r2SCAN+rVV10 predicts that C2H6 on OH/H-terminated Si(100)-(2×1), one of each per dimer, with the OH groups all on one side of the dimer row (molecularly adsorbed at 0.85 per nm²) has a deformation energy of the surface of 0.01 eV, a deformation energy of the adsorbate of 0.00 eV, an interaction energy of the deformed adsorbate and surface of -0.21 eV and a nonlocal dispersion term of the adsorption energy of -0.14 eV.

r2SCAN+rVV10 gives NH2 on β-Si3N4(0001) with 6.0 F and 6.0 NH per nm² (molecularly adsorbed at 0.67 per nm²) a deformation energy of the surface of 0.04 eV, a deformation energy of the adsorbate of 0.01 eV, an interaction energy of the deformed adsorbate and surface of -0.42 eV, a nonlocal dispersion term of the adsorption energy of -0.11 eV, a zero-point energy change on adsorption of 0.06 eV and a highest harmonic wavenumber of the adsorbate of 3466 cm-1.